DFT results

r2SCAN+rVV10 predicts that KGa$_3$ [#119] has a formation enthalpy of -0.23 eV/atom.

r2SCAN+rVV10 predicts that an In$_2$AlSb$_3$(116) slab [#119] has a semilocal EA of 4.10 eV and a semilocal ionization energy of 4.79 eV.

the study of doping limits (r2SCAN+rVV10, against HSE06's band edges) gives monoclinic GeP an n-type doping limit below the CBM of 0.14 eV and a p-type doping limit relative to the valence band maximum of -0.34 eV.

PBEsol gives ZrTiSi2 [Pmn21] a formation enthalpy of -0.92 eV/atom.

r2SCAN gives a Cd$_2$TeSe(112) slab [#115] (remark: on (112), C next to Cd, H to Cd and Se) a dissociation barrier of adsorbed CH$_4$ (r2SCAN) of 2.20 eV, a DFT-r2SCAN reaction barrier for CH$_4$ dissociation starting from the free molecule and clean surface of 2.096 eV and an energy of the CH$_4$ dissociation transition state with the r2SCAN functional of 2.10 eV.

r2SCAN, for its lowest face gives YGeO [#129] a surface formation energy per unit area of 0.76 J m-2 and a WF of 3.79 eV.

r2SCAN predicts that La$_3$YO$_6$ [#148] has a formation enthalpy of -3.73 eV/atom.

DD-RSH-CAM with spin-orbit coupling predicts that CaFe2O4-type SrIn$_2$O$_4$ has a theoretical energy by which the lowest direct gap exceeds the band gap with the DD-RSH-CAM functional of 0.07 eV.

r2SCAN gives FeSiB [#12] a net magnetic moment μ of 0.00 μB per atom.

r2SCAN+rVV10 predicts that a BaPt$_2$SnBi(013) slab [#11] has an E$_{surf}$ of 0.90 J m-2.

r2SCAN+rVV10 predicts that the (01-11) surface of HgBiAs [P3m1] has an E$_{surf}$ of 0.46 J m-2.

r2SCAN gives HfMnSb2 [P-3m1] a crystal density of 8.45 g/cc, an energy relative to competing phases of -13 meV atom⁻¹, an energy of cohesion of 4.12 eV/atom and a density of states at the Fermi level of 0.38 per eV per atom.

r2SCAN predicts that a Sc$_8$ZrTi$_9$B$_{36}$(10$\bar{1}$4) slab [#166] has an E$_{surf}$ of 3.26 J m-2.

r2SCAN+rVV10 predicts that Cu2In2Se3S [C2] has a net magnetic moment μ of 0.00 μB per atom.

r2SCAN+rVV10 gives the (01-11) surface of Fe5Ge [P-3m1] an E$_{surf}$ of 2.49 J m-2.

r2SCAN predicts that an AlB2-type CaGa$_2$(10$\bar{1}$1) slab has an E$_{surf}$ of 0.85 J m-2.

r2SCAN predicts that a Ta$_2$Co$_3$Si(20$\bar{2}$3) slab [#194] has an E$_{surf}$ of 2.91 J m-2.

HSE06 predicts that Ag$_2$BeSnS$_4$ [#82] has a cell volume per atom of 21.3 Å^3/atom.

r2SCAN gives the (101) surface of TiTa3Si2 [Fmm2] an E$_{surf}$ of 2.64 J m-2.

r2SCAN+rVV10 predicts that BaGa$_2$GeSe$_6$ [#1] has a theoretical E$_g$^dir of 2.37 eV. Experiment gives BaGa2GeSe6 (R3) a band gap of 2.81 eV.

r2SCAN+U predicts that NaNi(SO4)F [C2/c] has a bulk modulus of 75 GPa.

r2SCAN predicts that a Ba$_4$ZnO(010) slab [#63] has an E$_{surf}$ of 0.35 J m-2.

r2SCAN+rVV10 gives catangasite (Ca$_3$Ga$_3$TaSi$_2$O$_{14}$) a crystal density of 4.69 g/cc, an energy relative to competing phases of 16 meV atom⁻¹ and an energy of cohesion of 6.15 eV/atom. In experiments on it, the density is 4.63 g/cm³ (langasite type, single crystal, 298 K).

r2SCAN+U predicts that Sr2CrWO6 [C2/m] has a max. atomic moment of 2.34 μ_B, a volume magnetization μ$_{0M}$ of 0.00 T and a magnetic energy difference ΔE = E$_{other}$ − E$_{FM}$ (lowest-energy other order) of -90 meV per magnetic atom.

r2SCAN gives RbSc$_3$Te$_4$ [#194] a net magnetic moment μ of 0.00 μB per atom.

HSE06 gives ZnSiO$_3$ [#72] a theoretical E$_g$^dir of 5.56 eV, a crystal density of 3.35 g/cc and an energy relative to competing phases of 33 meV atom⁻¹. Experiment gives ZnSiO3 (amorphous) a density of 3.86 g/cm³ (glass).

r2SCAN predicts that a Ba$_3$Ti$_2$O$_7$(001) slab [#139] has a VBM depth below vacuum of 3.36 eV.

r2SCAN gives the (131) surface of Pt2PdSi [Cmcm] a workfunction of 5.17 eV.

r2SCAN+rVV10 predicts that Ni$_2$V$_4$O$_9$ [#9] has a bulk modulus of 226 GPa.

r2SCAN0 predicts that Ba$_{16}$O$_{15}$Te [#229] has a cell volume per atom of 22.5 Å^3/atom.

r2SCAN predicts that an Au$_7$CdAl$_2$(112) slab [#139] (remark: perhaps lowered by a distortion) has an E$_{surf}$ of 0.84 J m-2.

r2SCAN predicts that a LiPd$_2$Be(100) slab [#225] has an E$_{surf}$ of 1.53 J m-2.